Calculated properties

At the PBE level, Fe6Zn2BN in P4/mmm shows an average DOS within approximately ±0.2 eV of the Fermi level of 0.896 states/eV per atom, a spin polarisation in the vicinity of the Fermi level of -46.07 % and a maximum local spin moment of 1.551 μ_B. At the r²SCAN level, Au2AgBi in P-6m2, hexagonal (on the lattice of Au2AgSn) shows an average DOS within approximately ±0.2 eV of the Fermi level of 0.381 states/eV per atom and an average band velocity magnitude at EF of 9.174 10⁵ m/s. At the PBE level, Cu2NiSn in Pm, monoclinic (+1.5% shear strain between [001] and [010]) shows an average DOS within approximately ±0.2 eV of the Fermi level of 0.431 states/eV per atom. According to LAK, VTaCSi in R3m, rhombohedral (-1% uniaxial strain along [0001]) has an average DOS within approximately ±0.2 eV of the Fermi level of 0.852 states/eV per atom and an average band velocity magnitude at EF of 3.693 10⁵ m/s. According to PBE, Pd2Ni2AuIn5 in Pm, monoclinic (-1% biaxial strain in the (001) plane) (remark: doubtful) has an average DOS within approximately ±0.2 eV of the Fermi level of 0.407 states/eV per atom. At the revPBE+D3(BJ) level, AuCuSn2 in P-3m1 (-1.5% uniaxial strain along [1-100]) (remark: doubtful: the k-mesh, or the interpolation on it, may be too coarse) shows an average DOS within approximately ±0.2 eV of the Fermi level of 0.319 states/eV per atom and an average band velocity magnitude at EF of 11.40 10⁵ m/s. According to r²SCAN, WTiO4 in Cmmm (+2% biaxial strain in the (010) plane) has an average DOS within approximately ±0.2 eV of the Fermi level of 0.651 states/eV per atom and an average in-plane stress (tensile positive) of 11.57 GPa. At the rSCAN level, La2FeAlO6 in P4/mmm, tetragonal (at 6 GPa) shows an average DOS within approximately ±0.2 eV of the Fermi level of 0.135 states/eV per atom and a spin polarisation in the vicinity of the Fermi level of -37.84 %. At the LAK level, TiWPtCu in P4mm, tetragonal shows an average DOS within approximately ±0.2 eV of the Fermi level of 0.974 states/eV per atom and an average band velocity magnitude at EF of 2.087 10⁵ m/s. According to PBEsol, HfTi2NiSi4 in Pm, monoclinic (+0.75% biaxial strain in the (100) plane) has an average DOS within approximately ±0.2 eV of the Fermi level of 0.581 states/eV per atom, an E_strain of 1.075 meV/atom and an average in-plane stress (tensile positive) of 1.708 GPa. According to PBE, beta-tin Si in I41/amd (+2.4% uniaxial strain along [110]) has an average DOS within approximately ±0.2 eV of the Fermi level of 0.358 states/eV per atom, an average band velocity magnitude at EF of 12.72 10⁵ m/s and an axial stress under uniaxial loading (tensile positive) of 3.940 GPa. At the PBEsol level, Sn3SSe5 in P3m1, trigonal (on the lattice of Pt3SSe5) shows an average DOS within approximately ±0.2 eV of the Fermi level of 0.281 states/eV per atom. According to r²SCAN, KScRu2O6 in I-42m, tetragonal has an average DOS within approximately ±0.2 eV of the Fermi level of 0.550 states/eV per atom. According to PBEsol, TiZn in R-3m, rhombohedral has an average DOS within approximately ±0.2 eV of the Fermi level of 0.716 states/eV per atom, an average band velocity magnitude at EF of 3.671 10⁵ m/s and a total energy with respect to the CsCl structure type of 160.8 meV/atom. According to LDA, a two-dimensional (2D) nanosheet of Nb2Se3Te has an average DOS within approximately ±0.2 eV of the Fermi level of 0.876 states/eV per atom. At the PBE level, Co4HfZrSi4 in Cmmm, orthorhombic shows an average DOS within approximately ±0.2 eV of the Fermi level of 0.507 states/eV per atom. According to PBEsol, Zn3Pt3Si2 in Pmmm, orthorhombic (at 12 GPa) has an average DOS within approximately ±0.2 eV of the Fermi level of 0.267 states/eV per atom. At the PBEsol level, ZrW in Cmmm (on the lattice of ZrTa) shows an average DOS within approximately ±0.2 eV of the Fermi level of 1.351 states/eV per atom, an average band velocity magnitude at EF of 4.688 10⁵ m/s, a G_Hill of 38.94 GPa, an E_VRH of 106.4 GPa, a polycrystalline Poisson's ratio ν (Hill average) of 0.366 and a vL (polycrystal) of 3.958 km/s. According to r2SCAN+rVV10, Hf3Nb3C4 in P3m1, trigonal has an average DOS within approximately ±0.2 eV of the Fermi level of 0.430 states/eV per atom. According to r²SCAN, FeIrPtNi in P2/m, monoclinic (remark: not the ground state) has an average DOS within approximately ±0.2 eV of the Fermi level of 0.661 states/eV per atom, an average band velocity magnitude at EF of 4.275 10⁵ m/s, a spin polarisation in the vicinity of the Fermi level of -40.41 % and a maximum local spin moment of 3.230 μ_B. At the PBEsol level, T′-La2CuO4 in I4/mmm, tetragonal (+3.6% uniaxial strain along [110]) (remark: doubtful) shows an average DOS within approximately ±0.2 eV of the Fermi level of 0.145 states/eV per atom and an axial stress under uniaxial loading (tensile positive) of 8.857 GPa. At the PBE level, a two-dimensional (2D) nanosheet of TiSe2 (on the lattice of GeSe2) shows an average DOS within approximately ±0.2 eV of the Fermi level of 0.231 states/eV per atom. At the PBEsol level, W2CSi in R-3m (on the lattice of Ta2CSi) shows an average DOS within approximately ±0.2 eV of the Fermi level of 0.723 states/eV per atom and an average band velocity magnitude at EF of 3.940 10⁵ m/s. At the LDA level, Fe2Co4InPb in R-3m (remark: doubtful) shows an average DOS within approximately ±0.2 eV of the Fermi level of 0.339 states/eV per atom and a spin polarisation in the vicinity of the Fermi level of 13.04 %.